Compound  Space group  Method  Remark  Energy of mixing ΔE_mix (reference states: ZrPt2Si2 and ZrPd2Si2, both in space group I4/mmm) [meV per atom]
Zr2PdPt3Si4  C222, orthorhombic  GAM  doubtful: it includes the strain energy of another functional's geometry  -15.33